Calculations on gaseous ScI2 (name: scandium diiodide) with CCSD(T)//ωB97X-D3(BJ) (remark: not checked against measurements) yield a vertical ionization energy of 7.19 eV, an adiabatic ionisation potential (AIP) of 6.84 eV and an adiabatic electron affinity (EA_a) of 1.81 eV.

Calculations on an O atom (neighbours Ga at 1.77 Å (which has 4 O), Ga at 1.85 Å (4 O); 2.72 Å from the defect) at an O vacancy holding one H (charge 0; as H on metal; the missing O was bonded to 3 Ga; nearest metals Ga at 1.7 Å, Ga at 2.2 Å, Ga at 2.3 Å, Zn at 3.2 Å and Ga at 3.5 Å) in amorphous oxide of Ga and Zn in the atomic ratio 5:1 with r2SCAN meta-GGA (remark: not checked against measurements; a learned potential made the glass; this form is never the stable one in HSE06) yield a ¹⁷O Fermi contact term of -22.2 MHz, a smallest-magnitude principal value of the ¹⁷O hyperfine tensor of -13.8 MHz, an oxygen-17 principal hyperfine parameter A of intermediate magnitude of -13.9 MHz and a principal value of A(¹⁷O) with the largest magnitude of -38.8 MHz.

With r²SCAN-D4//ωB97X-D3(BJ), we obtain for the SnF⁺ + Br + 2e⁻ channel in electron ionization of gaseous SnFBr (remark: not checked against measurements) a thermochemical threshold Eth(0 K) of 10.90 eV.

Calculations on a freestanding HfO2 membrane with (-111) faces and 5 cation layers, derived from the monoclinic P21/c polymorph (HF uptake: 4 per 44 Å² per face) with r²SCAN+rVV10 (remark: not checked against measurements; sensitive to the arrangement of H) yield a vacuum-level difference ΔE_vac between the two sides (absolute value) of 0.00 eV and a change in ionization potential relative to the bare film (from the bulk VBM, averaged over both surfaces) of -0.62 eV.

Calculations on the vapor-phase oxidative addition (OA) step Ru(C6H6) + CH3OH → RuH(C6H6)(CH3O) with CCSD(T)//ωB97X-D3(BJ) (ωB97X-V for some structures) (remark: the same calculation in ωB97M-V missed its lab check on activation energies; its basis overbinds saddles with such heavy atoms, so the barrier is probably too low) yield an activation enthalpy ΔH‡ at 298 K for the singlet pathway from isolated reactants of -26.5 kJ mol⁻¹.

Calculations on the P vacancy in zinc-blende InP (total spin moment of 1 μB in the +2 charge state and 0 μB in the +1 charge state) with r2SCAN meta-GGA (remark: one charge is never the lowest (negative U); one charge would lose its carrier to a band; from an extrapolated curve; such values missed their lab check) yield a Franck–Condon shift dFC in charge state +2, from the geometry of charge state +1 of 0.51 eV.

With GGA-PBEsol, we obtain for a 5-atom W cluster on bare β-Mo2N(001) (remark: the same calculation in r2SCAN+rVV10 missed its lab check; reactions weren't searched for, so a lower one may exist) an energy of a surface-bond-breaking form relative to the ground-state intact form of -0.60 eV.

With r²SCAN+rVV10, we obtain for the removal of one surface atom as GeF2(g) on initially bare Ge(100), with buckled dimers (p(2×2)), after adsorbing 15.6 F per nm² (1.28 nm² cell) (remark: not checked against measurements; a rebuilt layer, which a real surface needn't reach; an upper bound) a removal energy at the easiest site found, with any ligands taken from the surface of 1.79 eV.

With r²SCAN+rVV10 with PBEsol's Born charges and ε∞, we obtain for CaTiO3 crystallized in a perovskite lattice (Pnma (No. 62), zero-stress lattice, pseudocubic setting a ≤ b ≤ c, mechanically clamped single domain at 0 K) (remark: this method missed its lab check; the soft mode is very sensitive to the pseudopotentials; r2SCAN+rVV10 overestimates undoped CaTiO3's permittivity) an εr along c between E = −1 and +1 MV/cm of 191, a change in c-axis polarization from 0 to 1 MV/cm of 16.84 μC/cm² and a charged energy density for a c-axis field of 1 MV/cm of 5.67 J/cm³.

Calculations on an O vacancy near the interface of SiO2 on Si3N4 (4.1 Å into the amorphous SiO2 from interface 2, at a site bonded to 2 Si) with r2SCAN meta-GGA (remark: one site in one model; includes a wider rearrangement of the stack; not converged with the cell's size; the same calculation in HSE06 missed its lab check) yield a U_eff = E(q+1) + E(q−1) − 2E(q) at q = -1 of 1.60 eV.

With ωB97M-V//ωB97X-D3(BJ), we obtain for the gas-phase dissociation SnCl2(OMe2)⁻ (in loosely held pieces) → SnCl(OMe2)⁻ (as loosely held pieces) + Cl (remark: not checked against measurements) an energy change on dissociation at 0 K of 4.23 eV.

Calculations on the gas-phase reaction PH2(NMe2) → PH3 + MeN=CH2 with CCSD(T)//PBE0-D3(BJ) (remark: not checked against measurements) yield a 298 K reaction enthalpy of 73.7 kJ mol⁻¹.

Calculations on the reaction BuCHCH2 → C6H11* + H* (by C-H scission; BuCHCH2 = 1-hexene) on clean Cu(111) (simulation cell cross-section 0.88 nm²) with r²SCAN+rVV10 (remark: this method missed its lab check on barriers) yield a transition-state energy relative to the adsorbed state of 0.90 eV and a transition-state level, with the zero of energy at the separated reactants of -0.05 eV.

Calculations on the aqueous equilibrium [Ge(HO2)(OH)5]²⁻ + H2O2 ⇌ [Ge(HO2)2(OH)4]²⁻ + H2O (ligand, in any protonation state: peroxide) with ωB97M-V/SMD//B3LYP-D4 with 12 explicit outer waters plus a DLPNO-CCSD(T) correction found without them (remark: not checked against measurements, and ωB97M-V/SMD's mean absolute error on binding constants is 1.8 log units) yield a logarithm of the equilibrium constant (log_10 K) at 25 °C of 2.9.

With RPBE on rescaled rev-vdW-DF2 geometries, we obtain for Sn_Pt in Pt(111) (site depth 2.3 Å) (remark: the same calculation in rev-vdW-DF2 missed its lab check on pure metals) an E_f(Sn_Pt) with μ_Sn from solid α-Sn and μ_Pt from solid Pt of -1.50 eV and a solute segregation energy (zero at the corresponding site 4.6 Å deep, negative where this site is more stable) of -0.26 eV.

With DD-r²SCAN, we obtain for a Cd-on-In substitution in bixbyite In2O3 [Ia-3] (ground-state structure at each charge state q) (remark: not checked against measurements) a relaxation volume ΔV_rel of the -1 charge state, Fermi energy at the valence band edge of 4.1 Å³, a defect relaxation volume in charge state -1 at EF = E_CBM of -1.6 Å³, a biaxial strain coefficient of the defect formation energy ((001) plane, tensile positive), lowest value over all orientations, charge state -1, Fermi energy at the valence-band edge of -51 meV/%, an upper bound over defect orientations of the formation energy change per unit tensile biaxial strain in the (001) plane, charge -1, Fermi level at VBM of -39 meV/%, a minimum ∂E_form/∂ε over orientations, uniaxial tension along [110] with lateral relaxation, charge state -1, Fermi level at Ev of -22 meV/% and a max ∂E_form/∂ε for [110] uniaxial stress, tension positive, maximum taken over orientations, charge state q = -1, εF = VBM of -5 meV/%.